Calculated properties

Measurements on Si0.5Ge0.5 (alloy, amorphous) find an optical gap of 1.45 eV (film, hydrogenated a-Si,Ge:H, about 50 at.% Ge, glow discharge, Tauc plot). Calculations on SiGe (P3m1) with HSE06 yield a computed widest DOS gap near the Fermi level E_F of 0.978 eV and a computed energy of the lowest unoccupied state relative to the highest occupied state of 0.978 eV.